HSE06@PBE run on HfN₈Si₅ in Pm finished: computed minimum direct band gap = 4.358 eV
PBE+U run on GaInMn₃O₆ in Cm finished: net magnetization = 0.00 Bohr magnetons per atom